{"compound": "bare W(110) surface", "system": "reaction [C8H17S]* + MoCl5 → Cl* + [C8H17S]MoCl4* at a full inhibitor layer of 1-octanethiol (bound by OctSH → C8H17S* + ½ H2; 6.1 per nm²), less one molecule per cell,, 1.48 nm² cell", "method": "r2SCAN+rVV10", "Bader net atomic charge of the reacting W at the saddle point [e]": 0.22, "Bader net atomic charge of the reacting S at the saddle point [e]": -0.61, "Bader net atomic charge of the reacting Mo at the saddle point [e]": 1.07, "Bader net atomic charge of the reacting Cl at the saddle point [e]": -0.63}
{"compound": "bare Ru(0001) surface", "system": "tris(acetylacetonato)ruthenium adsorbed on a full inhibitor layer of bis(dimethylamino)dimethylsilane (bound by SiMe2(NMe2)2 → SiC6H17N2* + ½ H2; 1.9 per nm²), less one molecule per cell,, 1.57 nm² cell, gas at 10 Pa", "method": "transition-state theory on rev-vdW-DF2//r2SCAN+rVV10", "remark": "not checked against measurements; it binds more strongly between the inhibitors; rates may be too high at low temperature; with estimated vibrations", "log10(equilibrium coverage) of the molecularly adsorbed species at 250 °C, as a fraction of sites and with reactions neglected": -5.2}